Computed values

crystal; symmetry; case; method; remark; result
normal spinel magnesium aluminate; -; magnesium-site lithium, each chemical potential set to the energy per atom of the pure element; r²SCAN with HSE06 band edges; not checked against measurements; "formation energy with Fermi level in mid gap 1.91 eV; most stable charge with Fermi level in mid gap -1 e"
CCHCHCHCO(ads) on Rh(211); -; -; rev-vdW-DF2; this method missed its lab check; formation energy (against CH4(g), H2O(g) and H2(g)) 4.38 eV
amorphous Si3N4 with 4.3 NH2 and 4.3 NH per nm²; -; "tetrakis(dimethylamido)hafnium adsorbed on a full inhibitor layer of 1,2,4-triazole (bound by triazole + NH2* → C2H2N3* + NH3; 3.4 per nm²), 1.16 nm² cell, gas at 10 Pa"; transition-state theory on ωB97M-V//r²SCAN+rVV10; "not checked against measurements; one patch of a glass that a learned potential made; the slab has a lower form; with estimated vibrations"; log10 of the equilibrium fractional coverage by the intact molecule, ignoring reactions (250 °C) -7.7
gallium nitride; P6_3mc; indium on the gallium sublattice at a threading edge dislocation with b = 1/3⟨11-20⟩, Burgers vector 1/3⟨11-20⟩, line along [0001], glide plane (1-100), core structure: 5/7 ring, one defect per 10.4 Å of line; r2SCAN meta-GGA; -; "distance from In to its nearest atom (at the core, charge 0) 2.16 Å; Löwdin charge of In (at the core, charge 0) 0.99 e; distance of its best site from the core's centre (charge 0) 3.7 Å; excess Voronoi volume of its best site in the clean core (charge 0) 14.3 %"